Calculated properties

Within rev-vdW-DF2, atomic N adsorbed on bare W(110) (coverage 0.88 per nm²) (remark: the same calculation in r2SCAN+rVV10 missed its lab check) is found to have an adsorption energy, defined as E(adsorbate/surface) − E(surface) − E(free adsorbate) of -7.06 eV and a ΔE_ads relative to ½ N2(g) of -1.90 eV.